Simulation summary

- aqueous [WF4(H2O)2], octahedral, triplet: B3LYP-D4/C-PCM with no outer waters bond length from W to F 1.950 Å, bond length from W to water 2.155 Å